{"formula": "Mn2Al", "sg": "I4/mmm", "xc": "PBEsol+DMFT at 600 K with a fixed double counting", "magnetic-ion PDOS normalized to the total DOS at the poorer DMFT gap edge (0 when the gap is absent or determined by a wide band) [%]": 0.00}
{"formula": "orthorhombic YCrWO6", "sg": "Pna21", "xc": "r2SCAN meta-GGA", "D_calc [g/cm3]": 6.79, "decomposition energy (negative if stable) [meV atom⁻¹]": -19, "cohesive energy Ec [eV/atom]": 6.50}
{"formula": "orthorhombic Hf3AlC", "sg": "Cmcm", "xc": "r2SCAN meta-GGA", "volume per atom [Å3/atom]": 17.3}
{"formula": "PbSc2O2", "sg": "I4/mmm", "xc": "r2SCAN meta-GGA", "bulk elastic modulus [GPa]": 75}